We ran DFT-r2SCAN on ThAl4C4 in P4/n and found that its shear modulus is 111 GPa and its Young's modulus E is 270 GPa.
When Zn30OTe24S5 in P1 is calculated with HSEsol, the calculated SOC-corrected band gap is 1.26 eV, the mass density is 5.63 g/cm³ and the formation energy ΔE_cp relative to the most competing phases is 50 meV per atom.